Computed values

r2SCAN ΔSCF on r2SCAN+rVV10 geometries run on amorphous SiO2 with 4.1 OH groups/nm², C atom (in C3H7AlO; bonded to H, O and 2 C) of the adsorbed product of the step O-H* + O-AlMe(OiPr)* → (O)2Al(OiPr)* + CH4 (earlier: AlMe2(OiPr) monomer binds at O-H and loses Me as CH4), coverage 0.69 per nm² (remark: its lab check passed, but had no case like this; one small patch, and a learned potential made the glass; the surface is metastable, as it has a lower form; the product may have lower forms) finished: core-level C 1s binding energy (from the vacuum level of the adsorbate-free surface, calibrated to one measured line) = 292.49 eV